Within PBE, tetragonal BAlN2 (P4/mmm) (remark: doubtful) is found to have a density of states within about 0.2 eV of the Fermi level of 0.064 states/eV per atom. Within Stillinger-Weber (force field), trigonal Cd2Zn2S3Se (P3m1) is found to have an elastic constant C44 of 33.11 GPa, a Poisson's ratio (Hill average) of 0.287, a longitudinal speed of sound in a polycrystal of 5.047 km/s, a transverse speed of sound in a polycrystal of 2.756 km/s and an elastic Debye temperature of 322.5 K. Within revPBE, K2PbCuCl6 (Fm-3m) (on the lattice of K2PbCuBr6) is found to have a calculated band gap of 0.00 eV. Within PET-OMAD-S (machine-learned potential), hexagonal Mg2Pt3O8 (P6_3mc) is found to have an elastic constant C44 of 44.50 GPa, a Poisson's ratio (Hill average) of 0.311, a longitudinal speed of sound in a polycrystal of 4.978 km/s, a transverse speed of sound in a polycrystal of 2.606 km/s and an elastic Debye temperature of 386.4 K. Within PBE, CsCl-type CsAu (+1.2% uniaxial strain along [001]) (remark: doubtful) is found to have an electron effective mass of 0.27 m_e. Within PBEsol, monoclinic Nb2TiVS8 (Cm) is found to have a lattice constant a of 14.30 Å, a lattice constant b of 4.799 Å, a lattice constant c of 7.627 Å, a density of 3.622 g/cm³, a mean distance to the nearest neighbour of 2.309 Å and a β of the conventional cell of 108.6 °. monoclinic CsW2CrO7 (P2_1) was studied in PBE+U, where its volume equals 14.9 Å³/atom. zinc-blende GaN (F-43m) (+2.25% uniaxial strain along [111]) was studied in PBE, where its lowest optical phonon at the zone centre (negative if imaginary) equals 487.1 cm⁻¹, its mean electronic relative permittivity equals 6.289 and its long-wavelength refractive index (mean over directions) equals 2.508. In experiments on unstrained GaN (zinc blende, F-43m), the electronic permittivity is 5.35 (single crystal, 300 K) and the refractive index is 2.3 (infrared). Within PBE, KScHf2O6 (Pmm2) is found to have a formation energy of -3.12 eV/atom. Within HSE06+D3(BJ), tetragonal ordered AlP0.6As0.4 (I-4m2) is found to have a calculated band gap of 2.19 eV. Within PBEsol, trigonal ordered Sn0.125Si0.875 (P3m1) (+1.2% uniaxial strain along [0001]) is found to have a density of states within about 0.2 eV of the Fermi level of 0.121 states/eV per atom, an energy relative to the unstrained cell of 1.648 meV/atom and a uniaxial stress, positive in tension of 2.026 GPa. Within LDA, trigonal ScIn2BN4 (P3m1) is found to have a formation energy of -0.50 eV/atom. Within vdW-DF2, hexagonal ordered Hg0.5Zn0.5S (P6_3mc) is found to have a bulk modulus of 49 GPa. Within revPBE, AuGaSe2 (P3m1) (remark: doubtful: it includes the strain energy of another functional's geometry) is found to have a formation energy of -0.22 eV/atom. Within HSE06@PBE, Al2TaNbO8 (Cm) (+0.75% biaxial strain in the (001) plane) is found to have a calculated smallest direct gap of 5.827 eV. TiTa2NbO8 (C2/m) was studied in BLYP (remark: doubtful: it includes the strain energy of another functional's geometry), where its formation energy equals -3.03 eV/atom. Within PBE, monoclinic ordered LiCl0.75Br0.25 (C2/m) (+1.2% biaxial strain in the (010) plane) is found to have a calculated band gap of 5.30 eV. PbCdSn2S4 (C2/m) (-2.25% biaxial strain in the (100) plane) was studied in LDA, where its volume equals 22.3 Å³/atom. Within PBEsol, monoclinic ZnHfO3 (Cm) is found to have a hole mass (harmonic mean over directions) of 2.555 m_e. hexagonal LuPdGe (P6_3mc) was studied in PBE, where its volume equals 19.2 Å³/atom. B2 ZrPd (Pm-3m) was studied in MACE-MPA-0 (machine-learned potential) (remark: doubtful: the cell is unstable against strain in DFT), where its shear modulus (Hill average) equals 12.53 GPa, its Young's modulus (Hill average) equals 36.41 GPa, its elastic constant C11 equals 130.1 GPa, its elastic constant C12 equals 125.6 GPa, its elastic constant C44 equals 31.84 GPa and its Poisson's ratio (Hill average) equals 0.452. SrNiSe2O6 (C2/c) was studied in PBE+U, where its magnetic moment equals 0.20 μB/atom. Within MACE-MPA-0 (machine-learned potential), TiWN2 (R-3m) is found to have a volume of 9.9 Å³/atom. trigonal PbSi2C2Sn (P3m1) was studied in PET-OMat-S (machine-learned potential), where its elastic constant C11 equals 160.2 GPa, its elastic constant C12 equals 57.36 GPa, its elastic constant C13 equals 6.33 GPa, its elastic constant C33 equals 62.89 GPa and its elastic constant C44 equals -10.00 GPa.